Computed values

We ran HSE on the (001) surface of Pt2Pd5 in C2/m (18.2 Å film) (remark: doubtful: it includes the strain energy of another functional's geometry) and found that its E_surf is 1.59 J m⁻².

We ran GGA-PBEsol on InAlGa2P3As in Pm and found that its K0 is 76 GPa.

When a W-for-Sc substitution in zircon VScO4 (sublattice concentration 1/6) is calculated with optB86b-vdW (remark: doubtful: it includes the strain energy of another functional's geometry), the substitution energy E_sub is 6.45 eV.

When the (110) surface of TaIrZn2 in F-43m (13.1 Å film) is calculated with WC (remark: doubtful: the cells may differ in a second way, such as a distortion that only some of them made, so their differences needn't come from the stated change), the vacuum work function is 4.78 eV.

We ran HISS on a (010)-oriented surface of monoclinic SnZnPSb in Cc, #9 (8.4 Å slab) and found that its computed Eg is 1.18 eV.

We ran HISS on a neutral O vacancy in cubic AlMoSr2O6 in Fm-3m, #225 (supercell size: 40 atoms) and found that its net spin magnetization integrated over the cell is 6 μB and its highest spin magnetic moment among all atomic sites is 1.372 μB.

We ran LDA on a sheet of ZrS3 and found that its IP is 6.05 eV.

We ran optPBE-vdW on a Ti-for-Zr substitution (14-fold site) in tetragonal Pt5Zr3 in P4/mmm, #123 (sublattice concentration 1/12) and found that its density of states within about 0.4 eV of the Fermi energy is 0.492 states/eV per atom.

We ran LDA on monoclinic Ru4Y2BCP2 in C2/m, #12 (remark: doubtful: it includes the strain energy of another functional's geometry) and found that its heat of formation is -0.72 eV per atom.

When the (100) surface of Mn2Ga5 in P4/mbm (8.7 Å film) is calculated with GGA-PBEsol, the density of states within about 0.2 eV of the Fermi energy is 0.461 states/eV per atom, the electron spin polarization in an energy window around EF is -26.26 % and the highest spin magnetic moment among all atomic sites is 2.726 μB.

We ran TASK on a (100)-oriented surface of tetragonal Ga2CaSiN4 in I-42m, #121 (9.8 Å slab) and found that its computed min. direct gap is 1.624 eV.

When a Pd-for-Ag substitution in cubic AgBC4N4 in P-43m, #215 (sublattice concentration 1/4) is calculated with r2SCAN+rVV10, the net spin magnetization integrated over the cell is 1 μB and the highest spin magnetic moment among all atomic sites is 0.769 μB.

When Te substituting for P in In2Al3PAs4 in P1 (1 in 4) is calculated with HSE (remark: doubtful: it includes the strain energy of another functional's geometry), the substitution energy E_sub is 1.40 eV.

When a (001) film of Ta3GeSi5 (approximately 13 Å in thickness, {0001}-oriented in the parent hexagonal frame, platinum in place of the outermost silicon) is calculated with optB88-vdW, the density of states within about 0.2 eV of the Fermi energy is 0.540 states/eV per atom.

We ran GGA-PBEsol on a neutral P vacancy (next to 2 Nb and 4 Ta) in monoclinic Nb3Ta3AsP5 in Cm, #8 (vs. pure elements, 36 atoms/cell) (remark: doubtful) and found that its E_form is 4.47 eV.

We ran GGA-PBEsol on a (100)-oriented surface of tetragonal HgCd2S2Te in I-4m2, #119 (8.6 Å slab) and found that its E_vac − E_CBM is 4.46 eV.